{"formula": "SiC (4H polytype, (0001) surface, one OH bound to each top Si)", "case": "MoF6 adsorbed, surface cell area 0.98 nm², p = 10 Pa", "xc": "transition-state theory on rev-vdW-DF2//r2SCAN+rVV10", "remark": "not checked against measurements; an electron probably moves on adsorption; on the hexagonally stacked one of this polytype's two terraces", "log10(equilibrium coverage) of the molecularly adsorbed species at 250 °C, as a fraction of sites and with reactions neglected": -9.1}
{"formula": "cubic BAs", "sg": "#216", "case": "Sb_B center, neutral defects at 1e20 cm⁻³", "xc": "r2SCAN + T-matrix and Boltzmann transport", "remark": "this method missed its lab check; rough, as its electronic state depends on the k-points; rough, as an atom is too loosely held to be harmonic", "drop in κ_lat at T = 300 K [%]": 94, "thermal resistivity increment ΔW (300 K) [m K/kW]": 11}
{"formula": "AbbA CbA structure of the antiparallel (AP) bilayer with CdBr₂ above InSe", "case": "anion positions in capital letters, lowest plane first, strained to remove the lattice mismatch", "xc": "HSE06 on r2SCAN+rVV10 geometries", "remark": "not checked against measurements", "calculated energy band gap [eV]": 2.4}
{"formula": "gas-phase ion-pair dissociation e⁻ + CH₂(SiCl₃)₂ → SiCl₃CHSiCl₃⁺ (rearranged) + H⁻ + e⁻", "case": "parent molecule: bis(trichlorosilyl)methane", "xc": "PBE0-D3(BJ)//ωB97X-D3(BJ)", "remark": "not checked against measurements", "thermodynamic threshold energy at 0 K [eV]": 12.27}
{"formula": "free pair of neutral chlorine and gallium atoms", "case": "energies in the center-of-mass system, classical scattering by the repulsive branch of the lowest state identified", "xc": "scalar-relativistic CCSD(T)", "remark": "not checked against measurements", "transport cross-section σ_tr at E = 100 eV [Å²]": 3.35, "transport cross-section σ_tr at E = 300 eV [Å²]": 1.94, "transport cross-section σ_tr at E = 1000 eV [Å²]": 1.01, "transport cross-section σ_tr at E = 3000 eV [Å²]": 0.482}
{"formula": "gaseous Ca(O2CH)2⁻", "case": "doublet, anion of: bis(formato)calcium", "xc": "ωB97X-D3(BJ)", "shortest central atom–ligand distance d(Ca–O) [Å]": 2.365, "maximum Ca–O distance (central atom to ligand) [Å]": 2.379, "min ∠O-Ca-O [°]": 56, "max. bond angle O-Ca-O [°]": 137}
{"formula": "the gas-phase abstraction Pt(MeCp)(CH3)3 + H → Pt(MeCp)(CH2)(CH3)2 + H2", "xc": "ωB97M-V//ωB97X-D3(BJ)", "Eckart tunneling correction factor for the highest transition state at 100 °C": 4.3, "Eckart tunneling correction factor for the highest transition state at 200 °C": 2.4, "Eckart tunneling correction factor for the highest transition state at 300 °C": 1.8, "Eckart tunneling correction factor for the highest transition state at 400 °C": 1.6}
{"formula": "AlN(10-10), with one NH2 on each top Al and one H on each top N", "case": "band of the umbrella of CH3 bonded to C (mixed with the wag of CH2 bonded to C and N; 4 modes per cell) at the reacting site after the step N-H* + Hf(NEtMe)4 → N-Hf(NEtMe)3* + HNEtMe, 0.9 nm² cell", "xc": "DFT-PBEsol", "remark": "not checked against measurements; the product may have lower forms; rough, from few k-points", "integrated IR absorption intensity per cell, summed over both in-plane polarisations [km/mol]": 110}
{"formula": "clean (0001) surface of ruthenium", "case": "surface Ru atom (bonded to 9 Ru, and to 2 C of the adsorbate; 0.1 Å above the adsorbate-free surface's top heavy atom; one of 2 alike) beside intact adsorbed C2H2, at a coverage of 0.99/nm²", "xc": "r2SCAN+rVV10", "shortest Ru–Ru bond length [Å]": 2.60, "largest bonded Ru–Ru distance [Å]": 2.86, "smallest r(Ru–C) to the adsorbed species [Å]": 2.14, "distance from Ru to its farthest bonded C neighbour in the adsorbate [Å]": 2.18}
{"formula": "amorphous Ga2O3", "case": "O atom (bonded to 3 Ga; 2.84 Å from the defect) at interstitial H (charge -1; as a hydroxyl; nearest metals Ga at 2.2 Å, Ga at 2.7 Å, Ga at 3.0 Å, Ga at 3.2 Å and Ga at 3.3 Å)", "xc": "HSE06 on r2SCAN geometries", "remark": "such values missed their lab check; a learned potential made the glass; metals trap two of the electrons, and in HSE06 such forms are almost never as stable as charge +1; includes a lasting rearrangement of the glass", "¹⁷O QCC (C_Q) [MHz]": 6.13}
{"formula": "AlH(CH₃)₂* dissociation to AlH(CH₃)* and CH₃* on the Al-terminated RuAl(100) surface at a precoverage of 22.3 Ru nm⁻²", "case": "surface cell area 1.07 nm²", "xc": "RPBE//rev-vdW-DF2", "remark": "the barrier may be far too high, as the path may not begin at the reactant's lowest pose; the program warned about an electronic state; the layer is metastable; further bonds break past the saddle", "saddle-point energy with respect to the gaseous reactant [eV]": -2.58, "TS energy shift, covered minus clean surface, gas-referenced [eV]": -1.99}
{"formula": "amorphous phase of In-Ga-Zn-O with 1:3:6 cation stoichiometry", "case": "O atom (bonded to 1 Ga and 2 Zn at 1.83 to 1.98 Å), pristine, quenched model 4", "xc": "HSE06 on r2SCAN geometries", "remark": "such values missed their lab check; a learned potential made the glass", "¹⁷O QCC (C_Q) [MHz]": 5.95}
{"formula": "alpha-Al2O3", "sg": "R-3c", "case": "Ga on Al's site, charge 0", "xc": "DFT-r2SCAN", "remark": "such values missed their lab check, which had only other elements", "initial-state chemical shift of the aluminum 2p binding energy for one atom 2.7 Å from the centre of the defect, referenced to the perfect lattice [eV]": -0.01, "average change in aluminum 2p binding energy from its perfect-crystal value for 3 atoms 2.8 Å from the defect center (initial-state approximation) [eV]": 0.02, "average change in aluminum 2p binding energy from its perfect-crystal value for 2 atoms 3.2 Å from the defect center (initial-state approximation) [eV]": -0.01, "initial-state chemical shift of the aluminum 2p binding energy for one atom 3.5 Å from the centre of the defect, referenced to the perfect lattice [eV]": -0.03}
{"formula": "tetragonal Mo₂B", "sg": "#140", "case": "r2SCAN lattice parameters and atomic positions", "xc": "PBEsol + Boltzmann transport with a constant relaxation time", "remark": "the same calculation in r2SCAN missed its lab check on Hall coefficients for a constant mean free path; the lattice has imaginary phonons at 295 K in one or more functionals", "ordinary R_H (B ∥ a, B → 0, 295 K) [×10⁻¹⁰ m³/C]": -1.70, "low-field ordinary Hall coefficient R_H at 295 K for B ∥ c [×10⁻¹⁰ m³/C]": -1.21, "orientation-averaged normal Hall coefficient at 295 K (low field, negative for n-type conduction) [×10⁻¹⁰ m³/C]": -1.54}
{"formula": "gas-phase dissociative ionization e⁻ + IrMe(CO)3 → IrMe(CO)2 + CO⁺ + 2 e⁻", "xc": "r2SCAN-D4//ωB97X-D3(BJ)", "remark": "not checked against measurements", "thermodynamic threshold energy at 0 K [eV]": 15.84}
{"formula": "gaseous InEt3", "case": "name: triethylindium", "xc": "r2SCAN-D4//ωB97X-D3(BJ)", "remark": "not checked against measurements", "vertical IE [eV]": 7.88, "adiabatic IE [eV]": 7.11, "AEA [eV]": 0.46, "VDE (anion) [eV]": 1.10}
{"formula": "zirconium oxide (ZrO₂)", "sg": "#137", "case": "Ru_Zr center", "xc": "DFT-HSE06", "nearest-neighbour Ru–O distance, charge state +4 [Å]": 1.80, "Ru dopant offset from the lattice site at q = +4 [Å]": 0.19, "nearest-neighbour Ru–O distance, charge state +1 [Å]": 1.89, "Ru dopant offset from the lattice site at q = +1 [Å]": 0.38, "nearest-neighbour Ru–O distance, charge state 0 [Å]": 1.91, "Ru dopant offset from the lattice site at q = 0 [Å]": 0.36}
{"formula": "homoepitaxial Ni adatom on Ni(111) under 1.5% biaxial compressive strain", "xc": "transition-state theory on r2SCAN+rVV10 with RPBE's prefactor", "remark": "not checked against measurements; only a scale, as the barrier is under 3 kT", "hopping rate per path in the easiest direction at 100 °C [s⁻¹]": 1.2e+11, "hopping rate per path in the easiest direction at 250 °C [s⁻¹]": 2.7e+11, "hopping rate per path in the easiest direction at 400 °C [s⁻¹]": 4.4e+11}
{"formula": "HfN", "sg": "Fm-3m", "case": "randomly placed Al atoms on Hf sites, 2.9 per 100 lattice sites, or 6% of the Hf sites, atoms at rest, averaged over directions", "xc": "LDA + Kubo-Greenwood on PBEsol geometries", "remark": "not checked against measurements", "residual (zero-temperature) resistivity [uOhm cm]": 11.3, "ratio of residual resistivity ρ_0 to defect content [μΩ cm per % of sites]": 3.9}
{"formula": "H₂O on clean anatase TiO₂(001)", "case": "coverage 0.78 per nm², reacted: split into OH (on Ti) and H (on O), 1 O-H bond opened", "xc": "rev-vdW-DF2//r2SCAN+rVV10", "remark": "not checked against measurements; the real surface's reconstruction is left out", "reactive adsorption energy relative to the gas-phase molecule (negative = exothermic) [eV]": -1.90}
{"formula": "reaction of adsorbed MoOCl₄ with adsorbed H to produce adsorbed MoOCl₃ and HCl on the Mo/N-terminated (001) surface of β-Mo₂N", "xc": "harmonic transition-state theory on RPBE//rev-vdW-DF2", "remark": "probably too high; only an estimate, as no saddle converged", "log10 of the site-normalized forward rate constant in s⁻¹ at unit coverages, 200 °C": 1.4, "log10 of the site-normalized forward rate constant in s⁻¹ at unit coverages, 300 °C": 3.7, "log10 of the site-normalized forward rate constant in s⁻¹ at unit coverages, 400 °C": 5.4, "log10 of the reverse reaction rate per site in s⁻¹ at unit coverages and 300 °C": 11.8}
{"formula": "dissociation of adsorbed Mo(PF₃)₂ into adsorbed Mo(PF₃) and PF₃ on the Si-terminated Mo₃Si(110) surface", "xc": "rev-vdW-DF2", "remark": "this method missed its lab check", "energy barrier for the surface reaction from the adsorbed initial state [eV]": 1.13}
{"formula": "gas-phase reaction WOF4 + H2 → W(O)HF3 + HF", "xc": "PBE0-D3(BJ)", "remark": "not checked against measurements", "ΔH(298 K) of reaction [kJ/mol]": 114.5, "molar reaction entropy Δ_rS_m at 298 K and 1 bar [J/(mol K)]": 38}
{"formula": "monoclinic As₂Se₃", "sg": "#14", "case": "Sb_Se center, 2-fold As-coordinated 4e site, d_avg = 2.45 Å, each μ fixed at its elemental-phase value", "xc": "DFT-HSE06", "remark": "not checked against measurements", "formation energy (E_F = E_g/2) [eV]": 1.18, "most stable charge state with the Fermi level at midgap [e]": 0.00, "defect formation energy at the valence band maximum (q = +3) [eV]": 0.50, "defect formation energy at the valence band maximum (q = +1) [eV]": 0.62, "defect formation energy at the valence band maximum (q = 0) [eV]": 1.18, "defect formation energy at the valence band maximum (q = -1) [eV]": 2.25}
{"formula": "amorphous SiO2 with one OH group to six Si (modelled as Si36O75H6)", "case": "one HCl molecule, at one cell's lowest site, centred 2.49 Å from the nearest atom of the undisturbed glass, closest contact H to O 1.69 Å", "xc": "r2SCAN+rVV10", "remark": "not checked against measurements; the glass is a bond-switching model", "E_sol (vs. free gas, < 0 if bound) [eV]": -0.52, "zero-point energy correction to the solution energy [eV]": 0.06}
{"formula": "w-ZnO(101̄0) (wurtzite) following HBr adsorption on the clean surface to θ = 1.5 nm⁻²", "case": "1.34 nm² surface cell", "xc": "r2SCAN+rVV10", "remark": "from a provisional projection", "pre-modification mean ICOHP of the back bonds to Zn that survive, at surface O that becomes bonded to 1 added H [eV]": -2.56, "mean ICOHP of the intact O–Zn back bonds after modification, for surface O bonded to 1 added H [eV]": -1.61}
{"formula": "single Si atom adsorbed on the pristine β-Si₃N₄(0001) surface", "xc": "DFT-PBEsol", "remark": "not checked against measurements; the adatom is metastable, as it's lower once it enters or rearranges the surface; the surface is metastable, as it has a lower form", "energy of adsorption from the free atom (negative for stable adsorption) [eV]": -5.076}
{"formula": "reaction Rh(acac)(cod)* + O* → Rh(cod)* + CH3C(O)2CHC(CH3)O* on Rh(111)", "case": "acac: acetylacetonate, cod: 1,5-cyclooctadiene", "xc": "rev-vdW-DF2", "remark": "the saddle is only one stage's, and another may be higher; DFT didn't follow the whole path", "stretched Rh-O bond length in the TS geometry (bond breaking) [Å]": 2.11, "C···O distance in the TS geometry (bond making) [Å]": 2.11, "ν‡ (magnitude of the imaginary frequency, fixed slab) [cm⁻¹]": 316, "Bader charge on the adsorbate in the transition state (net) [e]": -0.82, "ZPE correction to E_a,fwd [eV]": 0.00}
{"formula": "rhombohedral Sb₂Te₃", "sg": "#166", "case": "As_Sb center, each chemical potential set to the energy per atom of the pure element", "xc": "rev-vdW-DF2 with HSE06 band edges", "remark": "an unsure finite-size correction; not checked against measurements", "formation energy (E_F = E_g/2) [eV]": 0.33, "most stable charge state with the Fermi level at midgap [e]": 0.00}
{"formula": "the reaction [CH3][N]1[Si]2[N]([CH3])[C]12[CH3]* → cyclo[C(CH3)(NCH3)N(CH3)Si]* on Ir(111)", "xc": "r2SCAN+rVV10//rev-vdW-DF2", "remark": "the same calculation in rev-vdW-DF2 missed its lab check; only an estimate, as no saddle converged; further bonds break past the saddle", "energy barrier for the surface reaction from the adsorbed initial state [eV]": 1.16}
{"formula": "gas-phase dissociative ionization e⁻ + pyrazine → C4H3N2 (SMILES [c]1cnccn1) + H⁺ + 2 e⁻", "xc": "PBE0-D3(BJ)//ωB97X-D3(BJ)", "thermodynamic threshold energy at 0 K [eV]": 18.08}
{"formula": "near-interface O vacancy with H incorporated in an amorphous Al₂O₃/bixbyite In₂O₃(001) stack", "case": "0.0 Å from interface 1, on the bixbyite In₂O₃ side", "xc": "DFT-r2SCAN", "remark": "one site in one model; the passivant doesn't stay bonded at the defect; a nearby site is lower; a lower state of another sort isn't counted; not checked against measurements", "H binding energy E_b (vs. free atom, E_F at the bixbyite In₂O₃ VBM, positive = bound) [eV]": 4.07, "binding energy relative to an isolated H atom with the Fermi level at midgap of bixbyite In₂O₃ (positive = bound) [eV]": 3.24}